polar orthorhombic (Pca21) Hf0.75Zr0.25O2 with Ge on 6.25% of the cation sites, stress-free, one quasi-random Hf23Zr7Ge2O64 cell, uniform polarization reversal with oxygen crossing the cation planes, through Pbcm | DFT-PBEsol (remark: the same calculation in r2SCAN+rVV10 missed its lab check; real films switch at far lower fields) | intrinsic coercive field from the path's steepest slope (forward) 18.1 MV/cm | intrinsic coercive field from the path's steepest slope (backward) 18.1 MV/cm
wurtzite Al₀.₆₇Sc₀.₃₃N containing 16.7 at.% yttrium relative to total cations, (0001) film at 0% biaxial strain, one quasi-random Al24Sc16Y8N48 cell, uniform polarization reversal through the layered hexagonal structure | DFT-PBEsol (remark: the same calculation in r2SCAN+rVV10 missed its lab check; real films switch at far lower fields) | intrinsic coercive field from the path's steepest slope (forward) 14.3 MV/cm | intrinsic coercive field from the path's steepest slope (backward) 14.7 MV/cm
polar Pca2₁ Hf₀.₂₅Zr₀.₇₅O₂ containing Mg on 6.25% of cation sites together with compensating O-site vacancies on 3.12% of O sites, stress-free, one quasi-random Zr23Hf7Mg2O62 cell, uniform polarization reversal with oxygen crossing the cation planes, through Pbcm | r2SCAN+rVV10 (remark: this method missed its lab check; real films switch at far lower fields) | intrinsic coercive field from the path's steepest slope (forward) 18.8 MV/cm | intrinsic coercive field from the path's steepest slope (backward) 13.2 MV/cm
non-centrosymmetric orthorhombic Pca21 HfO₂ co-substituted with N on 1.56% of the anion positions and H on 1.56% of the anion positions, stress-free, Hf32O62NH cell, uniform polarization reversal with oxygen crossing the cation planes, through Pbcm | DFT (LDA) (remark: the same calculation in r2SCAN+rVV10 missed its lab check; real films switch at far lower fields) | intrinsic coercive field from the path's steepest slope (forward) 20.4 MV/cm | intrinsic coercive field from the path's steepest slope (backward) 20.3 MV/cm
Hf₀.₇₅Zr₀.₂₅O₂:Si (Pca2₁, Si on 6.25% of cation sites), stress-free, one quasi-random Hf23Zr7Si2O64 cell, uniform polarization reversal through the tetragonal structure | r2SCAN+rVV10 (remark: this method missed its lab check; the path passes a structure below both polar states; the tetragonal structure is distorted; real films switch at far lower fields) | intrinsic coercive field from the path's steepest slope (forward) 35.7 MV/cm | intrinsic coercive field from the path's steepest slope (backward) 10.3 MV/cm
polar Pca2₁ Hf₀.₅Zr₀.₅O₂ containing Mg on 6.25% of cation sites together with compensating O-site vacancies on 3.12% of O sites, (001) film at -2% biaxial strain, one quasi-random Hf15Zr15Mg2O62 cell, uniform polarization reversal with oxygen crossing the cation planes, through Pbcm | DFT-r2SCAN (remark: the same calculation in r2SCAN+rVV10 missed its lab check; real films switch at far lower fields) | intrinsic coercive field from the path's steepest slope (forward) 24.7 MV/cm | intrinsic coercive field from the path's steepest slope (backward) 14.3 MV/cm
w-GaN with 2.08% P on the anion sublattice, stress-free, Ga48PN47 cell, uniform polarization reversal through the layered hexagonal structure | DFT-r2SCAN (remark: the same calculation in r2SCAN+rVV10 missed its lab check; real films switch at far lower fields) | intrinsic coercive field from the path's steepest slope (forward) 37.1 MV/cm | intrinsic coercive field from the path's steepest slope (backward) 37.2 MV/cm
polar orthorhombic (Pca21) Hf0.75Zr0.25O2 with Al on 6.25% of the cation sites and compensating vacancies on 1.56% of the O sites, stress-free, one quasi-random Hf23Zr7Al2O63 cell, uniform polarization reversal with the polar and spacer layers swapping roles | r2SCAN+rVV10 (remark: this method missed its lab check; real films switch at far lower fields) | intrinsic coercive field from the path's steepest slope (forward) 9.6 MV/cm | intrinsic coercive field from the path's steepest slope (backward) 7.4 MV/cm